Simulation summary

* TaWMo2P4 (space group Amm2): GGA-PBEsol ΔEf -0.74 eV/atom
* Fe2AlGaF10 (space group C2/m): r²SCAN (remark: doubtful: it includes the strain energy of another functional's geometry) ΔEf -2.89 eV/atom